Simulation summary

1. Fe2 Ge1, (101̄0)-oriented film, thickness: approx. 11 Å: BLYP electronic density of states near the Fermi level (within about 0.2 eV) 0.816 states/eV per atom, spin polarization around the Fermi energy -55.84 %, largest atomic spin magnetic moment 2.455 μ_B
2. (110) tetragonal Al1 Pd5 Zn4 surface (No. 123), thickness t = 8.6 Å: HSE06 (remark: doubtful) electronic density of states near the Fermi level (within about 0.2 eV) 0.251 states/eV per atom
3. (112̄0) hexagonal Ni1 Si1 Zr1 surface (No. 186), thickness t = 6.0 Å: r2SCAN (remark: doubtful: the cells may differ in a second way, such as a distortion that only some of them made, so their differences needn't come from the stated change) electronic density of states near the Fermi level (within about 0.2 eV) 0.802 states/eV per atom
4. (001) orthorhombic Rh3 W1 surface (No. 59), thickness t = 14.2 Å: r²SCAN+D3(BJ)+SOC electronic density of states near the Fermi level (within about 0.2 eV) 0.969 states/eV per atom